Calculated properties

formula; case; functional; remark; Ti 2p binding energy shift with respect to the same atom without the defect [eV]
monoclinic ZrO2(010) between TiN(001) electrodes; "Ti atom (bonded to 5 N at 2.02 to 2.19 Å and 1 Cl at 2.54 Å; bonded to the added Cl; in the electrode's outer plane) at Cl on O's site (2.3 Å into the monoclinic ZrO2(010) from the electrode's outer plane) in a stack"; r2SCAN ΔSCF; "atoms' shifts narrowly missed their lab check; one small model of the interface; the stack has a lower, rebuilt form; includes a wider rearrangement of the stack; the stack's own moments are left out"; -0.20